Calculated properties

Al2S3 (R-3c, No. 167), on the lattice of Fe2S3
functional: DFT-PBE
calculated band gap Eg: 0.80 eV
observed: unstrained Al2S3 (P61): band gap 4.1 eV